Calculated properties

[TM] Ba2Pt5Au5 (Pmmm, orthorhombic) (remark: doubtful: it includes the strain energy of another functional's geometry): formation energy = -0.4 eV per atom
[r2SCAN meta-GGA] zinc blende beryllium polonide, (110) face, 8.2-Å-thick slab: electron affinity = 3.1 eV
[HSE06 hybrid DFT] silver hydrogen phosphate (P3112, trigonal), Pt on the Ag site (5-fold site), 1-in-6 replacement: substitution energy = 1.6 eV
[r2SCAN meta-GGA] Au2Ni3Sn2 (R-3m, rhombohedral), (10-11) face, 11.0-Å-thick slab: density of states within about 0.2 eV of the Fermi level = 0.575 states/eV per atom
[HSEsol] WInO4 (Cmmm), (010) surface, 10.5 Å film: density of states within about 0.2 eV of the Fermi level = 0.389 states/eV per atom
[r2SCAN meta-GGA] Zr2VCo2Cu (C2/m): volume = 14 Å³ per atom
[HSE06 hybrid DFT] BeCd3Te3Se (R3m): formation energy = -0.6 eV per atom
[DFT (PBEsol)] HfPtPd2 (Cmcm, orthorhombic), neutral vacancy on the Pd sublattice, 32-atom supercell, referenced to the pure elements: formation energy = 2.2 eV
[r2SCAN meta-GGA] BaPtTeO6 (P312, trigonal): calculated band gap = 2.6 eV
[DFT (PBEsol)] Pt2PdSe6 (P-31m), sheet, 1 layer: calculated band gap = 1.0 eV
[HSE06 hybrid DFT] NaBaHgBi (F-43m, cubic), (110) face, 11.3-Å-thick slab: calculated band gap = 1.1 eV
[rVV10] laitakarite (Bi4Se3) (R-3m, rhombohedral), P on the Bi site (3-fold site), 1-in-16 replacement: substitution energy = 0.3 eV
[PET-OMat-S (machine-learned potential)] V3C2 (R-3c): volume = 10 Å³ per atom
[DFT-LDA] Co3PtNi2 (C2/m), (100) surface, 11.4 Å film (remark: doubtful: it includes the strain energy of another functional's geometry): surface energy = 3.0 J/m²
[optB88-vdW] CdHg4S2Se3 (Imm2, orthorhombic), neutral Hg self-interstitial, 30-atom supercell, referenced to the pure elements (remark: doubtful: it includes the strain energy of another functional's geometry): formation energy = 1.9 eV
[HISS] Zr3PtPd2Al3 (P-62m), (10-10) surface, 17.9 Å film: density of states within about 0.2 eV of the Fermi level = 0.464 states/eV per atom
[BEEF-vdW] Ti4CoBi2 (C2/c): density of states within about 0.4 eV of the Fermi level = 1.024 states/eV per atom
[DFT (PBEsol)] HfNbSn2S8 (P3m1, trigonal), Bi on the Sn site (site 2 of 2), 1-in-6 replacement (remark: doubtful: it includes the strain energy of another functional's geometry): substitution energy = 1.4 eV
[r2SCAN meta-GGA] TiNb2Ga2, (100)-oriented film, ≈14-Å-thick layer, indices in the ordered crystal's lattice basis (remark: doubtful: the cells may be in different spin or electronic states, so their differences needn't come from the stated change): density of states within about 0.2 eV of the Fermi level = 0.885 states/eV per atom
[HSE06 hybrid DFT] MgZn2P2 (P-3m1, trigonal), (11-20) face, 7.8-Å-thick slab: electron affinity = 3.4 eV
[HSEsol] Ti2Rh (I4/mmm, tetragonal), (001) face, 9.7-Å-thick slab: density of states within about 0.2 eV of the Fermi level = 1.016 states/eV per atom
[DFT-LDA] Sn4Zn4Te3Se5 (Cmm2, orthorhombic) (remark: doubtful: it includes the strain energy of another functional's geometry): formation energy = -0.3 eV per atom
[r2SCAN+rVV10] Nb2Fe3Co (R-3m, rhombohedral), Au on the Co site, 1-in-4 replacement: density of states within about 0.4 eV of the Fermi level = 1.062 states/eV per atom, spin polarisation near the Fermi level = 8.90 %, net spin moment of the cell = 34.95 μB, largest spin moment on one atom = 2.626 μB
[r2SCAN+rVV10+SOC] Sn2Te3 (R-3m, rhombohedral), freestanding sheet, N = 2 layers: work function = 4.9 eV